Simulation summary

| crystal | symmetry | system | method | remark | surface energy γ [J m⁻²] |
|---|---|---|---|---|---|
| Mg3CdS4 | No. 31 | (120) face | r²SCAN | - | 0.58 |
| Ag2HgSiTe2Se2 | No. 5 | (010) face | r²SCAN | may be polar | 0.27 |
| vaterite-type ErBO3 | No. 15 | (30-1) face | r²SCAN | - | 1.04 |
| LiNiAsO4 | No. 74 | (010) face | r2SCAN+U | - | 1.16 |
| Ag2MgGeTe4 | No. 121 | (101) face | r²SCAN | - | 0.29 |
| Sm2TlTe | No. 63 | (010) face | r²SCAN | - | 0.42 |
| alpha-CF4 | - | (11-1) face | r2SCAN+rVV10 | - | 0.10 |
| ZrTi2O | No. 65 | (010) face | r²SCAN | - | 2.36 |
| TiV2GaC2 | No. 194 | (10-11) face | r²SCAN | - | 2.32 |
| Ba2Mg3F10 | No. 12 | (10-1) face | r²SCAN | - | 0.70 |
| Ca2Bi | No. 139 | (112) face | r2SCAN+rVV10 | - | 0.75 |
| Rh2ZrSi | Pnma | (021) surface | r²SCAN | - | 2.19 |
| Sc3GaC | No. 221 | (310) face | r²SCAN | - | 1.91 |
| InGaAsP | No. 160 | (01-15) face | r²SCAN | may be polar | 0.94 |
| Sc3AgGa2 | No. 164 | (01-12) face | r²SCAN | - | 1.39 |
| TlBiP2Se6 | No. 14 | (110) face | r2SCAN+rVV10 | - | 0.33 |
| Rb5AsS4Br2 | No. 38 | (011) face | r2SCAN+rVV10 | - | 0.22 |
| In4Se3 | No. 58 | (010) face | GGA-PBEsol | - | 0.27 |
| Ba3Sr3Sb2N2 | No. 194 | (11-20) face | r2SCAN+rVV10 | - | 0.72 |
| V4C3 | No. 65 | (010) face | r²SCAN | - | 2.23 |
| TiTaSbO6 | P-1 | (-112) surface | r²SCAN | - | 0.78 |
| HgZnTeS | No. 160 | (02-21) face | r²SCAN | - | 0.38 |
| Rb2PtO2 | Immm | (010) surface | r²SCAN | - | 0.60 |
| GaAlN2 | No. 33 | (110) face | r²SCAN | - | 2.17 |